Simulation summary

Crystal; Space group; Case; Theory; Remark; Result; experiment
BaCo12B6; R-3m; compare: mixture; PBEsol; -; "V_PBEsol 9.95 Å³ per atom; PBEsol formation energy -0.289 eV/atom; highest PBEsol on-site magnetic moment 0.81 μB"; -
TiGdN₂; R-3m, No. 166; -; r2SCAN; -; "theoretical density 8.08 g/cm^3; formation energy ΔEcp relative to the most competing phases 126 meV atom⁻¹; cohesive energy 6.31 eV/atom; D(EF) 0.32 per eV per atom"; -
MoCrO₄; P-42₁m, No. 113; -; r2SCAN+U; -; "theoretical density 5.53 g/cm^3; formation energy ΔEcp relative to the most competing phases -24 meV atom⁻¹"; -
CsTl2GaF6; F-43m; -; HSE06; -; net magnetization 0.00 Bohr magnetons per atom; -
Sr2(CN2)Br2; C2/m; -; HSE06; -; calculated smallest valence-to-conduction band separation at the same k-point 5.68 eV; -
Cd₄Ag₂Gd; I4/mmm, No. 139; -; r2SCAN; -; "theoretical density 9.22 g/cm^3; formation energy ΔEcp relative to the most competing phases 14 meV atom⁻¹; cohesive energy 2.19 eV/atom; D(EF) 0.33 per eV per atom"; -
CoI₆; P-42₁c, No. 114; -; r2SCAN+U; the magnetic order is undecided; "largest atomic magnetic moment 2.58 μB; saturation magnetization 0.00 T; min(E_non-FM) − EFM 0.0 meV per magnetic atom"; -
MoPbF₆; R-3, No. 148; -; r2SCAN+U; -; enthalpy of formation -2.67 eV/atom; -
V₂CaO₅; Pmmn, No. 59; bands: r2scan; constrained RPA (on r2SCAN's bands without spin); -; "cRPA Hubbard U for the frontier d bands 2.9 eV; cRPA U/W ratio of the frontier d bands 2.33; ratio of the intersite electron-transfer energy cost to the hopping-induced orbital broadening 2.38"; -
C3N4; I-43d; no spin; r2SCAN; -; calculated smallest valence-to-conduction band separation at the same k-point 4.05 eV; -
Ga₃Pt₂; P-3m1, No. 164; -; r2SCAN; -; net magnetization 0.00 Bohr magnetons per atom; -
KLi4Br5; P21; compare: mixture; RPBE; -; "V_RPBE 31.23 Å³ per atom; RPBE formation energy -1.583 eV/atom"; -
ReCr₃B₂; Pma2, No. 28; -; r2SCAN; -; "largest atomic magnetic moment 1.26 μB; saturation magnetization 0.18 T; magnitude of the spin polarization at the Fermi level 2 %"; -
alpha-AgF2; Pbca; element: Ag; PBEsol+U+V (U and V by linear response); -; maximum atomic moment m_max within PBEsol+U+V 0.56 μB; -
CrF3; I4132; -; r2SCAN+U+rVV10; -; "largest atomic magnetic moment 2.42 μB; saturation magnetization 0.49 T; min(E_non-FM) − EFM 4 meV per magnetic atom"; CrF3 (R-3c): ordered moment = 3 μB (for Cr, 4.2 K)
cubic cesium hexaiodozirconate; -; -; r2SCAN+rVV10; -; volume 43.6 Å³ per atom; -
YRhB; C2/c; -; r2SCAN; -; net magnetization 0.00 Bohr magnetons per atom; -
In₂RhRuCa₂; P2₁/m, No. 11; nonmagnetic calculation; r2SCAN; -; "theoretical density 6.50 g/cm^3; cohesive energy 3.82 eV/atom; D(EF) 0.39 per eV per atom"; -
HgBi₂Te₃; R-3m, No. 166; -; r2SCAN+rVV10; -; net magnetization 0.00 Bohr magnetons per atom; -
CrMnLi₂O₄; C2/m, No. 12; start: r²SCAN; spin-polarised G0W0 from r2SCAN (with PBE+U's spin-orbit coupling added); -; "Eg (r²SCAN+G₀W₀+SOC) 2.37 eV; CBM spin splitting (G0W0+SOC, r²SCAN starting point) 0.00 eV; position of the lowest empty d state relative to the CBM from r²SCAN-based G₀W₀ with spin-orbit coupling 0.00 eV"; -
PaCsTe₃; P6₃/mmc, No. 194; -; HSE06; -; calculated smallest valence-to-conduction band separation at the same k-point 0.27 eV; -
Li6NCl3; R3m; -; r2SCANh; -; volume 15.6 Å³ per atom; -
Ta3Te2; I4/mmm; -; r2SCAN+rVV10; -; calculated band gap Eg 0.00 eV; -
Li₅CN₃; P3m1, No. 156; nonmagnetic calculation; r2SCAN; -; enthalpy of formation -0.58 eV/atom; -
moganite (silicon(IV) oxide); C2/c, No. 15; -; r2SCAN; -; enthalpy of formation -3.02 eV/atom; SiO2 (α-quartz, P3121): formation enthalpy = -217.5 kcal/mol, or -3.144 eV/atom (rotating-bomb calorimetry)
Sr3Ga2F8; I4/mmm; -; r2SCAN+rVV10; -; "theoretical density 4.37 g/cm^3; cohesive energy 4.92 eV/atom"; -
LiF·3H₂O; P6₃22, No. 182; -; evGW0; -; calculated band gap Eg 10.26 eV; -
Nb2O2BrF5; P1; -; r2SCAN+rVV10; -; "calculated minimum vertical gap of the isolated monolayer minus its band gap 0.06 eV; monolayer ionization potential 8.42 eV; vacuum level offset ΔE_vac between the two sides of an isolated layer 0.09 eV; calculated bandgap difference ΔEg (isolated layer minus bulk crystal) 0.12 eV; net magnetic moment per unit area of a freestanding monolayer 0 μB per nm²"; -
cubic perovskite RbMgF3; Pm-3m; -; PBEsol's bands and phonons, by Fröhlich's formula; -; Fröhlich polaron coupling constant (electron or hole, whichever is larger) 9.3; -
Bi2Te3; P-3m1; -; PBE; -; net magnetization 0.00 Bohr magnetons per atom; -
γ-silver sulfoiodide; -; -; r2SCAN+rVV10; -; "theoretical density 6.97 g/cm^3; formation energy ΔEcp relative to the most competing phases 21 meV atom⁻¹; cohesive energy 2.96 eV/atom"; Ag3SI (β, Pm-3m): density = 6.86 g/cm³ (single crystal, measured density)
Co₂Na₃SbO₆; C2/m, No. 12; -; r2SCAN+U; -; enthalpy of formation -1.73 eV/atom; -